Simulation summary

Crystal	Space group	System	Method	Remark	Formation energy [eV/atom]
InNi$_2$Au$_2$	P3m1	-	PET-OMat-S (machine-learned potential)	-	0.18
WTaCSi	R3m	-	r2SCAN	-	-0.10
LaBiAl2O6	R32	-	r2SCAN	-	-2.93
SnPbCd$_2$S$_4$	Cmmm	-	PET-OMAD-S (machine-learned potential)	-	-0.49
MoWTaN$_3$	R3	-	r2SCAN	doubtful: it includes the strain energy of another functional's geometry	-0.66
trigonal Cd₃SSeTe	P3m1	-	SCAN	-	-0.62
Al$_2$Sc$_5$N$_7$	R-3m	-	PET-OMat-S (machine-learned potential)	-	-1.71
Cu$_7$InO$_4$	C2/m	-	PBE	-	-0.41
Y3Sc4N7	R-3m	R-3m order with 43% unlike pairs	TPSS	doubtful: it includes the strain energy of another functional's geometry	-1.89
ScCdCuO$_3$	P3m1	-	MACE-MPA-0 (machine-learned potential)	-	-1.84
Ag6InSn	P4/mmm	-	MACE-MPA-0 (machine-learned potential)	-	-0.03
Bi2Sb2SeTe5	R3m	-	optB88-vdW	doubtful: it includes the strain energy of another functional's geometry	-0.20
GaAuSSe	R3m	-	PBE	-	-0.15
Al$_3$In$_3$N$_4$As$_2$	P3m1	-	PBE+D3(BJ)	-	-0.49
AlGa$_7$N$_2$P$_6$	R3m	-	PBE	-	-0.32
W$_5$Nb	Cmmm	-	r²SCAN+SOC	doubtful: it includes the strain energy of another functional's geometry	-0.02